Os2AlSi in Fm-3m, cubic | DFT (PBEsol) | enthalpy of formation: -0.41 eV/atom
RhZr3Te3 in P63/m, hexagonal | r²SCAN+rVV10 | enthalpy of formation: -0.80 eV/atom
NaAgSn2Te4 in R-3m, rhombohedral | r²SCAN+rVV10 | enthalpy of formation: -0.40 eV/atom
Pd2Te2I in P-3m1, trigonal | r²SCAN+rVV10 | enthalpy of formation: -0.20 eV/atom